Simulation summary

## amorphous In-Ga-Zn oxide (In:Ga:Zn = 3:1:2), O atom (bonded to 2 In, 1 Ga and 1 Zn at 1.93 to 2.31 Å), defect-free, quenched sample 1
r2SCAN with semicore states results
remark: such values missed their lab check; a learned potential made the glass; the sign means little, as η is near 1
NQCC C_Q for ¹⁷O: 4.47 MHz

## InGaZnO4 (amorphous), O atom (bonded to 1 In and 2 Ga; 3.88 Å from the defect) at interstitial H (charge +1; as a hydroxyl; nearest metals Ga at 2.4 Å, Zn at 2.5 Å, Zn at 2.7 Å, Zn at 2.8 Å and Ga at 2.9 Å)
HSE06 on r2SCAN geometries results
remark: such values missed their lab check; a learned potential made the glass; includes a lasting rearrangement of the glass
NQCC C_Q for ¹⁷O: 5.87 MHz